When the (110) surface plane of jeppeite (potassium hexatitanate) is calculated with r2SCAN meta-GGA, the E_surf is 0.8 J m-2.
When Sr7LaCu4(CO4)(AsO4)7 (Pm) is calculated with r2SCAN+U, the formation enthalpy is -2.1 eV atom⁻¹.
We ran derived from HSE06, and from the study of a defect (r2SCAN, against HSE06's band edges) on H_{i} in lithium orthomolybdate (R-3) and found that its E_form(H⁺) at the H donor level is 2.09 eV.
When the (110) surface of TaPt2 (Pnma) is calculated with r2SCAN meta-GGA, the vacuum work function is 4.7 eV.
We ran r2SCAN meta-GGA on the (111) surface plane of ordered Ga0.5Al0.5F3 (Fm-3m) and found that its E_surf is 1.1 J m-2.
We ran G₀W₀@r2SCAN (with r2SCAN's spin-orbit coupling added) on LiScHf4Zr15O39 (P1) and found that its calculated smallest direct gap from G0W0 with spin-orbit coupling is 2.66 eV.
When the (110) surface plane of Li5AuO4 (C2/m) is calculated with r2SCAN meta-GGA, the IP is 4.4 eV.
When Hf3NiSb7 (Pnma) (compare: mixture) is calculated with BEEF-vdW against the same mixture relaxed again, the BEEF-vdW energy relative to the mixture of competing phases is 26 meV atom⁻¹.
We ran r2SCAN meta-GGA on B6Sb (R-3m) and found that its formation enthalpy is 0.0 eV atom⁻¹.
We ran r2SCAN meta-GGA on the (010) surface plane of Pd2AsP2Se (P2_12_12) and found that its r2SCAN molecular adsorption energy of H2S is -0.19 eV.
We ran DFT (PBEsol) on the (101) surface plane of ThPt12 (I4/mmm) and found that its E_surf is 1.6 J m-2.
We ran r2SCAN+rVV10 on Cd2RuCl6 (C2/m) and found that its calculated density is 4.32 g/cm^3, its ΔE vs. competing phases is 29 meV atom⁻¹ and its cohesive energy of the solid is 3.06 eV atom⁻¹.